{"compound": "Y2Mn2GeSiC", "space_group": "Cm", "method": "r2SCAN + SOC", "MAE/V [MJ/m³]": 0.086, "magnetocrystalline anisotropy energy [meV per magnetic atom]": 0.032}